Simulation summary

[DFT (r2SCAN)] Ba7Ir6O19 (space group C2/m) (remark: In frozen waves, with the same functional and other k-points, the mode nearest to the one at 101i cm⁻¹ lies at 73i, so that frequency is doubtful): percent expansion of the a axis for 1% volume expansion = 0.26, per cent change in b-axis length for a unit-cell volume change of 1 per cent = 0.35, percent change in lattice parameter c per 1% change in volume = 0.35
[r2SCAN+rVV10] SbSiSe3 (space group R-3): percent expansion of the a axis for 1% volume expansion = 0.14, percent change in lattice parameter c per 1% change in volume = 0.72
[DFT (r2SCAN)] CaIr2O6 (space group P-31m): percent expansion of the a axis for 1% volume expansion = 0.11, percent change in lattice parameter c per 1% change in volume = 0.79
[DFT (r2SCAN)] CuInSiS4 (space group I-4): percent expansion of the a axis for 1% volume expansion = 0.41, percent change in lattice parameter c per 1% change in volume = 0.18
[DFT (r2SCAN)] BaMg5As4 (space group P-3m1): percent expansion of the a axis for 1% volume expansion = 0.32, percent change in lattice parameter c per 1% change in volume = 0.36
[DFT (r2SCAN)] Cr2Se3 (space group P-31c): percent expansion of the a axis for 1% volume expansion = 0.28, percent change in lattice parameter c per 1% change in volume = 0.43
[DFT (r2SCAN)] YIrO4 (space group P2_1/c): percent expansion of the a axis for 1% volume expansion = 0.51, per cent change in b-axis length for a unit-cell volume change of 1 per cent = 0.21, percent change in lattice parameter c per 1% change in volume = 0.31
[DFT (r2SCAN)] SmCdGa (space group P-62m): percent expansion of the a axis for 1% volume expansion = 0.34, percent change in lattice parameter c per 1% change in volume = 0.32
[DFT (r2SCAN)] 9R-BaSiO3: percent expansion of the a axis for 1% volume expansion = 0.36, percent change in lattice parameter c per 1% change in volume = 0.27
[DFT (r2SCAN)] MnP-type PtGe (space group Pnma): percent expansion of the a axis for 1% volume expansion = 0.30, per cent change in b-axis length for a unit-cell volume change of 1 per cent = 0.33, percent change in lattice parameter c per 1% change in volume = 0.36
[r2SCAN+U] CuCoF4 (space group Cmmm): percent expansion of the a axis for 1% volume expansion = 0.41, per cent change in b-axis length for a unit-cell volume change of 1 per cent = 0.36, percent change in lattice parameter c per 1% change in volume = 0.24
[DFT (r2SCAN)] ScPtIn (space group P-62m): percent expansion of the a axis for 1% volume expansion = 0.17, percent change in lattice parameter c per 1% change in volume = 0.65
[r2SCAN+rVV10] Ba2SiSe4 (space group P21/m): percent expansion of the a axis for 1% volume expansion = 0.49, per cent change in b-axis length for a unit-cell volume change of 1 per cent = 0.31, percent change in lattice parameter c per 1% change in volume = 0.14
[r2SCAN+rVV10] GaTe (space group R3m): percent expansion of the a axis for 1% volume expansion = 0.15, percent change in lattice parameter c per 1% change in volume = 0.69
[DFT (r2SCAN)] SrCo2Al9 (space group P6/mmm): percent expansion of the a axis for 1% volume expansion = 0.33, percent change in lattice parameter c per 1% change in volume = 0.34
[r2SCAN+U] BaNiTeO6 (space group P312): percent expansion of the a axis for 1% volume expansion = 0.24, percent change in lattice parameter c per 1% change in volume = 0.53
[DFT (r2SCAN)] Y6NbO12 (space group R-3) (remark: In frozen waves, with the same functional and other k-points, the mode nearest to the one at 82 cm⁻¹ lies at 115, so that frequency is doubtful): percent expansion of the a axis for 1% volume expansion = 0.33, percent change in lattice parameter c per 1% change in volume = 0.34
[DFT (r2SCAN)] BaPdSi3 (space group I4mm): percent expansion of the a axis for 1% volume expansion = 0.29, percent change in lattice parameter c per 1% change in volume = 0.42
[r2SCAN+U] 2H-BaCoO3 (space group P63/mmc) (remark: In frozen waves, with the same functional and other k-points, the mode nearest to the one at 206 cm⁻¹ lies at 169, so that frequency is doubtful; In frozen waves, with the same functional and other k-points, the mode nearest to the one at 292 cm⁻¹ lies at 310, so that frequency is doubtful): percent expansion of the a axis for 1% volume expansion = 0.37, percent change in lattice parameter c per 1% change in volume = 0.27
[DFT (r2SCAN)] CaBi2O6 (space group P-31m): percent expansion of the a axis for 1% volume expansion = 0.14, percent change in lattice parameter c per 1% change in volume = 0.72
[DFT (r2SCAN)] HfNb2C3 (space group P-3m1): percent expansion of the a axis for 1% volume expansion = 0.34, percent change in lattice parameter c per 1% change in volume = 0.31
[DFT (r2SCAN)] Al2Se3 (space group Cc): percent expansion of the a axis for 1% volume expansion = 0.43, per cent change in b-axis length for a unit-cell volume change of 1 per cent = 0.36, percent change in lattice parameter c per 1% change in volume = 0.21
[DFT (r2SCAN)] Sc3Al3C2O5 (space group P6_3/mmc): percent expansion of the a axis for 1% volume expansion = 0.33, percent change in lattice parameter c per 1% change in volume = 0.34
[DFT (r2SCAN)] Cu2SnO3 (space group Imm2): percent expansion of the a axis for 1% volume expansion = -0.22, per cent change in b-axis length for a unit-cell volume change of 1 per cent = -0.12, percent change in lattice parameter c per 1% change in volume = 1.33